Calculated properties

Tl3SbAs2Te6 (C2/m) | r2SCAN meta-GGA | energy of formation -0.17 eV per atom
ordered Hf<sub>0.5</sub>Zr<sub>0.5</sub>SeTe (No. 6), 2D form, 2-layer-thick film | MVS | electron affinity 5.06 eV
Ir-Ni-Cu-Al compound IrNiCuAl, slab cut parallel to the (110) plane, ≈8-Å-thick layer | r2SCAN meta-GGA | work function 4.92 eV
Ta-Pt-Ga compound TaPt<sub>9</sub>Ga<sub>2</sub> (No. 123), substitutional lead impurity at the gallium site (PbGa), 1 in every 8 substituted | SG4 (remark: doubtful: it includes the strain energy of another functional's geometry) | substitution energy 1.73 eV
Fe-Co-Pt-Ni compound Fe<sub>3</sub>CoPt<sub>4</sub>Ni<sub>6</sub> (No. 6) | MACE-MPA-0 (machine-learned potential) | energy of mixing from Co2Pt2Ni3 and Fe2Pt2Ni3 in the R-3m structure -5.063 meV/atom
tetragonal AgInS<sub>2</sub>, substitutional arsenic impurity at the indium site (AsIn), 1 in every 10 substituted | r2SCAN+rVV10 | theoretical widest gap near the Fermi level 0.855 eV | theoretical gap between filled and empty levels 0.855 eV [lab value: undoped AgInS2 (chalcopyrite, I-42d): band gap 1.9 eV (298 K, low-temperature form)]
La2MnIr3Si4 (P-4m2) | PBEsol+DMFT | largest lasting moment of a d shell in the paramagnet 2.913 μB | largest instantaneous moment of a d shell 3.224 μB
ordered ZnSn<sub>0.5</sub>Ge<sub>0.5</sub>N<sub>2</sub> (No. 31) | HSE06 hybrid DFT | median energy of the optical transitions 8.255 eV
Li<sub>3</sub>CdTi<sub>4</sub>Al<sub>4</sub>Ga<sub>4</sub> (No. 42) | HSE06 hybrid DFT | energy of formation -0.33 eV per atom
NbMnCoGa (F-43m), (110) surface, 8.3 Å film | DFT (PBEsol) | work function 4.63 eV
chromium carbide (Cr<sub>3</sub>C<sub>2</sub>) (No. 63) | DFT (PBEsol) | density of states within about 0.2 eV of the Fermi level 0.703 states/eV per atom
titanium zirconium molybdenum selenide (Ti<sub>2</sub>ZrMoSe<sub>8</sub>) (No. 12) | HSE06 hybrid DFT | density of states within about 0.4 eV of the Fermi level 0.188 states/eV per atom | spin polarisation near the Fermi level 65.59 % | largest spin moment on one atom 1.772 μB
Nb-Au compound Nb<sub>4</sub>Au (No. 12), (001) face, t<sub>film</sub> = 10.8 Å | HSE06 hybrid DFT | theoretical band gap 0.00 eV
TiRu2IrCo4 (C2/m), neutral Ti vacancy, 32-atom cell | r2SCAN meta-GGA (remark: doubtful: the cells may be in different spin or electronic states, so their differences needn't come from the stated change) | net spin moment of the cell 30.61 μB
Nb4MoCN4 (P3m1, no. 156), V_{Nb}^{0} (site 1 of 4), 40-atom cell | MS-PBEl | density of states within about 0.4 eV of the Fermi level 0.187 states/eV per atom
D019 Fe3Sn (P63/mmc), Cr substituting for Fe, 1 in 18 | HSEsol | density of states within about 0.4 eV of the Fermi level 0.372 states/eV per atom | spin polarisation near the Fermi level -28.03 % | net spin moment of the cell 51.92 μB | largest spin moment on one atom 3.325 μB